## In2AlP2As [Imm2], (100) surface, 4.2 Å film
HSE06@PBE results
ionization potential: 5.9 eV

## (100)-oriented HfIrSi2 surface [#31], 8.1-Å-thick slab
GGA-PBEsol results
vacuum work function: 4.6 eV

## hexagonal close-packed Os, N(i)^{0}, biaxially strained by +1.5% in the (0001) plane, cell of 36 atoms
r²SCAN results
electronic DOS in a window of about ±0.4 eV centered on the Fermi energy: 0.552 states/eV per atom

## ordered Mg0.5Zn0.5SiO3 [#146]
GGA-PBE results
ρ_calc: 4.429 g/cm³
mean nearest-neighbour distance: 1.849 Å
lattice constant a: 4.935 Å
c lattice constant: 12.90 Å
mean bond length at the Zn site for 3-fold coordination: 1.928 Å
mean bond length at the Mg site for 3-fold coordination: 1.990 Å

## (001)-oriented Pd3Ni surface [#15], 8.8-Å-thick slab
LDA results
vacuum work function: 5.5 eV

## ordered InSe0.5S0.5 [#160], sheet, 3-layer-thick film
r2SCAN+D3(BJ) results
remark: doubtful
E_vac − E_CBM: 4.7 eV

## Ni2SiGe [Pmc21]
GGA-PBEsol results
ΔH_f: -0.5 eV atom⁻¹

## TiMoC [P3m1], (11-20) surface, 4.5 Å film
GGA-PBE results
electronic DOS in a window of about ±0.2 eV centered on the Fermi energy: 0.867 states/eV per atom

## ordered AlAs0.25P0.75 [#215]
PET-OMat-S (machine-learned potential) results
ΔH_f: -0.6 eV atom⁻¹

## SnSi2 [P3m1]
GGA-PBEsol results
lattice constant a: 4.104 Å
c lattice constant: 10.08 Å
ρ_calc: 3.948 g/cm³
mean nearest-neighbour distance: 2.466 Å
d_min (non-H atoms only): 2.345 Å

## Al4SiO8 [#12]
LDA results
hole effective mass (harmonic mean over directions): 7.045 m_0

## TaWS2Se2 [#187]
r²SCAN results
electronic DOS in a window of about ±0.4 eV centered on the Fermi energy: 0.338 states/eV per atom

## ZrTiC [#160]
GGA-PBEsol results
calculated band gap: 0.0 eV

## AuPt, (110) film, t ≈ 8 Å, outermost Au atoms replaced with Al
GGA-PBE results
calculated band gap: 0.0 eV

## NiSi2 [Fm-3m], Bi substituting for Si, 25% Bi
GGA-PBE results
electronic DOS in a window of about ±0.4 eV centered on the Fermi energy: 0.418 states/eV per atom

## (11-20)-oriented ScAlP2 surface [#156], 6.0-Å-thick slab
GGA-PBEsol results
ionization potential: 4.9 eV

## Si3C2Ge [Imm2], (100) surface, 6.4 Å film
GGA-PBEsol results
E_vac − E_CBM: 4.8 eV

## (11-20)-oriented PbSnSSe surface [#156], 6.2-Å-thick slab
r²SCAN results
E_vac − E_CBM: 4.0 eV

## zincblende CdS [#216]
GGA-PBEsol results
maximum phonon frequency at Γ (simulation cell): 285.3 cm^-1

## Sn2GeSeTe2 [#156], Bi(Te) (6-fold site), x_Bi = 12.5%
GGA-PBEsol results
calculated energy gap between occupied and unoccupied states: 0.000 eV

## GeSi5N8 [Pm], neutral N vacancy (site 2 of 8), 28-atom cell, from the pure elements
GGA-PBE results
remark: doubtful
ΔE_f: 5.1 eV

## HfZrTiS6 [#146]
LDA results
remark: doubtful: it includes the strain energy of another functional's geometry
ΔH_f: -1.7 eV atom⁻¹

## NaC [#142]
GGA-PBEsol results
lattice constant a: 6.703 Å
c lattice constant: 12.47 Å
ρ_calc: 1.660 g/cm³
mean nearest-neighbour distance: 1.924 Å
min. internuclear distance: 1.261 Å
experiment: a = 6.756, c = 12.688 Å (tetragonal), density = 1.575 g/cm³ (288 K)

## Hf2TiNbO8 [#119]
r²SCAN results
maximum local spin moment: 0.558 μ_B

## In5GaSe6 [#8], sheet, 2-layer-thick film
HSE06@PBE results
calculated lowest direct band-gap energy E_dir: 1.767 eV

## ZrSi2N4 [Pm], neutral Si interstitial, 28-atom cell, from the pure elements
PET-OMat-S (machine-learned potential) results
ΔE_f: 0.2 eV

## ordered Mg3Sb1.5As0.5 [#166]
r²SCAN results
conduction-band effective mass: 0.26 m_0

## C, P(C) in a sheet, 1 of 32 replaced
GGA-PBEsol results
net spin magnetization integrated over the cell: 1 μ_B
maximum local spin moment: 0.058 μ_B

## quartz (SiO2) [#154], (0001) slab, 7.4-Å-thick slab
GGA-PBE results
surface energy γ: 2.2 J/m2
experiment: SiO2 (quartz, P3121): mean surface energy = 0.78 J/m² (powder)

## (110)-oriented alpha-Ta surface, 9.3-Å-thick slab
RPBE results
vacuum work function: 4.9 eV
experiment: work function = 4.8 eV (bcc, single crystal, (110) face, thermionic emission)

## CuPt-ordered InGaP2 [R3m], (11-20) surface, 4.0 Å film
GLLB-SC results
calculated band gap: 3.1 eV
experiment: bulk Ga0.5In0.5P (CuPt-ordered, R3m): band gap = 1.85 eV (298 K, ordered alloy, smallest gap observed)

## (11-20)-oriented MnFe3 surface [#187], 3.7-Å-thick slab
GGA-PBEsol results
remark: doubtful
electronic DOS in a window of about ±0.2 eV centered on the Fermi energy: 1.723 states/eV per atom